Simulation summary

Calculations on Ir5InGa4 (space group P4/mmm) with r²SCAN yield a K_0 of 230 GPa.
With r2SCAN+rVV10, we obtain for C13H14BN3O (space group P1) a K_0 of 11 GPa.
Calculations on AlGeSe3 (space group P-31m) with r2SCAN+rVV10 yield a K_0 of 36 GPa.
Calculations on Sc2TaNbC4 (space group P2/m) with r²SCAN yield a K_0 of 239 GPa.
Calculations on SrGa2Te2Se2 (space group Cccm) with r2SCAN+rVV10 yield a K_0 of 32 GPa.
Calculations on La3Cu2Al7 (space group R-3m) with r²SCAN yield a K_0 of 81 GPa.
With r²SCAN, we obtain for C14 YOs2 a K_0 of 225 GPa.
With r²SCAN, we obtain for CuScOS (space group R-3m) a K_0 of 133 GPa.
Calculations on Ag4InSn (space group F-43m) with r²SCAN yield a K_0 of 79 GPa.
With r2SCAN+rVV10, we obtain for La6Sb2AsSe3 (space group C2/m) a K_0 of 67 GPa.
With r²SCAN, we obtain for DyRhZn (space group Pnma) a K_0 of 112 GPa.
Calculations on SrCaNi (space group P21/m) with r2SCAN+rVV10 yield a K_0 of 20 GPa.
With r2SCAN+rVV10, we obtain for C3H5N4NaO6 (space group P21/c) a K_0 of 21 GPa.
With r2SCAN+rVV10, we obtain for C35H24N2O14Rh2 (space group P-1) a K_0 of 13 GPa.
Calculations on LaPt2GeSb (space group P21/m) with r²SCAN yield a K_0 of 126 GPa.
With r2SCAN+rVV10, we obtain for Tl3SbS4 (space group P-1) a K_0 of 23 GPa.